PET-OMat-S (machine-learned potential) gives GaIn2N3 (#6) (+2.4% axial strain in the [010] direction) a volume per atom of 14.7 Å³/atom.